compound; space group; case; functional; density of states within about 0.4 eV of the Fermi level [states/eV per atom]
tetragonal In2Ir2Sr; I4/mmm, No. 139; -; optB88-vdW; 0.532
rhombohedral Zn2MgBa; R-3m, No. 166; Ag dopant on a Mg site, x_Ag = 25%; MVS; 0.628
rhombohedral Sn3Au2Pt; R-3c, No. 167; Ge dopant on a Sn site, 1 in every 12 substituted; SOGGA; 0.377
rhombohedral Zn3Mg4; R-3, No. 148; neutral Mg vacancy (next to 2 Mg and 6 Zn), 28-atom supercell; DFT-r2SCAN; 0.298